Crystal  Theory  log₁₀ of contact resistivity ρ<sub>c</sub> in Ω-cm²
As for Si in plane 2 (site 7, with 2 Ti and 4 Si as neighbours) at a contact of amorphous Ti0.50Si0.50 on Si, wide sample 1  a tunnelling model on HSE06 with spin–orbit coupling  -9.34